Calculated properties

CH3NH3SnCl3 in Pm
functional: r²SCAN+rVV10 shifted to the HSE06 gap
static index of refraction (electronic only): 1.95
electronic contribution to the dielectric constant: 3.82
refractive index n (λ = 589 nm): 2.09
optical anisotropy Δn in the long-wavelength limit: 0.152
birefringence (λ = 589 nm): 0.227
Vd: 7.5

Ga4Ag3Mg2 in C2/m
functional: r²SCAN
remark: elastically unstable
stiffness coefficient c46: 10.3 GPa

SnZnNiCo in F-43m
functional: r²SCAN
spectral position of the reflectivity minimum: 620 nm
dip reflectance: 42 %

MgYKBr6 in P-31c
functional: r²SCAN+rVV10
enthalpy of formation: -2.0 eV/atom

SnNi2Sc in P63/mmc
functional: r²SCAN
modulus of rigidity: 59.1 GPa
Young's modulus: 154 GPa
Poisson ratio: 0.30
density ρ: 7.39 g/cm^3
bulk modulus: 130 GPa
AU: 0.11

Cu4MnDyP3 in Pnma
functional: r²SCAN
manganese electric field gradient (Vzz): -1.71 ×10²¹ V/m²
EFG asymmetry (Mn): 0.04
abs(CQ) for Mn: 13.6 MHz
Mn NQR frequency ν_NQR (highest line): 4.08 MHz

ZnSc6S5 in C2/m
functional: r²SCAN
CIE L*: 78
CIE a*: 0.00
CIELAB b* (+ yellow, − blue): 14
chroma (C*ab): 14

ZnRhNb14 in Cmmm
functional: r²SCAN
density of states at the Fermi energy: 0.85 per eV per atom

AuMnTe2 in R-3m
functional: r²SCAN+rVV10
electronic density of states N(EF) with SO coupling: 0.24 per eV per atom

Mg6Sb5 in R-3c
functional: r²SCAN+rVV10
density of states at the Fermi energy: 0.60 per eV per atom

In4GaBi3 in C2/m
functional: r²SCAN+rVV10
CIE L*: 93
CIE a*: 0.00
CIELAB b* (+ yellow, − blue): 0.00
chroma (C*ab): 0.00

Zn8Ni4La in I4/mmm
functional: r²SCAN
abs(CQ) for Ni: 12.6 MHz
Ni NQR frequency ν_NQR (highest line): 6.33 MHz

C20H22F4I2N4O2 in P-1
functional: r²SCAN + spin-orbit coupling
hole-band spin splitting: 0.00 meV
valence-band linear Rashba/Dresselhaus spin-splitting coefficient: 0.00 eV Å
spin splitting of the conduction band: 0.00 meV
SOC-induced spin-splitting parameter α (conduction band): 0.00 eV Å

Ce2NpZrN4 in P2/m
functional: HSE
calculated band gap Eg: 0.0 eV

Sn2Ti5As2 in Cmce
functional: r²SCAN
ε2 at 0.5 eV excluding the intraband (Drude) term: 81
ε2 at 0.75 eV excluding the intraband (Drude) term: 55
ε2 at 1 eV excluding the intraband (Drude) term: 39
ε2 at 1.25 eV excluding the intraband (Drude) term: 26
ε2 at 1.5 eV excluding the intraband (Drude) term: 21
ε2 at 2 eV excluding the intraband (Drude) term: 15

AgLa4Te2Se in P2/m
functional: r²SCAN+rVV10
modulus of rigidity: 24.7 GPa
Young's modulus: 65.1 GPa
Poisson ratio: 0.32
density ρ: 6.54 g/cm^3
bulk modulus: 59.7 GPa
AU: 2.4

SrCaAuP in F-43m
functional: r²SCAN
stiffness coefficient c11: 122 GPa
stiffness coefficient c12: 19.4 GPa
stiffness coefficient c44: 17.0 GPa

AuPdNbTi in P4mm
functional: r²SCAN
Nb–Pd nearest-neighbor distance: 2.71 Å
Ti–Au nearest-neighbor distance: 2.71 Å

YBa2S3 in P-3m1
functional: r²SCAN+rVV10
Y–S nearest-neighbor distance: 2.83 Å
Ba–S nearest-neighbor distance: 3.09 Å

BiY4S2 in Cmcm
functional: r²SCAN+rVV10
density of states at the Fermi energy: 0.31 per eV per atom

HI8 in P-1
functional: r²SCAN+rVV10
calculated band gap Eg: 0.0 eV

MoFe4Pt in F-43m
functional: r²SCAN
modulus of rigidity: 100 GPa
Young's modulus: 256 GPa
Poisson ratio: 0.28
density ρ: 11.1 g/cm^3
bulk modulus: 194 GPa
AU: 0.44

Ga2In2Ca in I4/mmm
functional: r²SCAN
σ_abs/V for a small spherical nanoparticle in water at λ = 400–700 nm: 9.6 μm²/μm³
σ_abs/V for a small spherical nanoparticle in water at λ = 700–1350 nm: 4.1 μm²/μm³

SmPr2K3O6 in C2/m
functional: r²SCAN
enthalpy of formation: -2.8 eV/atom

BiO2 (bismuth dioxide) in P42/mnm
functional: r²SCAN
orbital-resolved DOS at EF for Bi 6s (eV⁻¹ per Bi atom): 0.27
orbital-resolved DOS at EF for Bi 6p (eV⁻¹ per Bi atom): 0.053
orbital-resolved DOS at EF for O 2p (eV⁻¹ per O atom): 0.33

Zn4FeZr in F-43m
functional: r²SCAN
zinc electric field gradient (Vzz): -0.59 ×10²¹ V/m²
EFG asymmetry (Zn): 0.10
abs(CQ) for Zn: 1.75 MHz
Zn NQR frequency ν_NQR (highest line): 0.524 MHz

FeTa3(PO4)6 in R3
functional: r²SCAN+U
net magnetic moment μ: 0.1 μB per atom

Ni16Ti7Sc6 in Fm-3m
functional: r²SCAN
atomic volume: 14 Å³/atom

C4H7LiO2 in P21/c
functional: r²SCAN+rVV10
mean atoms-in-molecules (AIM) basin volume for Li: 3.0 Å³
mean atoms-in-molecules (AIM) basin volume for H: 7.3 Å³
mean atoms-in-molecules (AIM) basin volume for C: 8.0 Å³
mean atoms-in-molecules (AIM) basin volume for O: 16.7 Å³

Cu6Zn3Ge in P21/m
functional: r²SCAN
Cu–Ge nearest-neighbor distance: 2.50 Å
minimum Cu–Cu interatomic distance: 2.52 Å
Cu–Zn nearest-neighbor distance: 2.56 Å

Ag3AsS4 (silver thioarsenate) in P-43n
functional: r²SCAN
enthalpy of formation: -0.1 eV/atom

C6H6LaNO8S in P-1
functional: r²SCAN+rVV10
average net Bader charge per N atom: -0.71 e
average net Bader charge per H atom: 0.31 e
average net Bader charge per La atom: 2.34 e
average net Bader charge per C atom: 0.44 e
average net Bader charge per O atom: -1.27 e
average net Bader charge per S atom: 4.08 e